Calculated properties

[GGA-PBEsol] WBaAs₃ in C2/m, No. 12, under 4.5 GPa: average volume per atom = 25.5 Å3/atom
[r2SCAN-L] Pt₂Rh in P3̄m1, No. 164: average volume per atom = 15.2 Å3/atom
[GGA-PBEsol] SnCuZnSiAs₄ in I4̄, No. 82: average volume per atom = 22.3 Å3/atom
[HSE] AlGaZn₂Li in I4̄m2, No. 119: average volume per atom = 17.9 Å3/atom
[r²SCAN] Pd₂Ta₃ in I4/mmm, No. 139: average volume per atom = 16.7 Å3/atom
[PET-OMat-S (machine-learned potential)] ZnMg₂N₂ in I4/mmm, No. 139, under 12 GPa: average volume per atom = 11.1 Å3/atom
[vdW-DF2] Li₆NO₅I in F4̄3m, No. 216: average volume per atom = 11.4 Å3/atom
[r²SCAN] RhLa in P2₁/m, No. 11: average volume per atom = 23.6 Å3/atom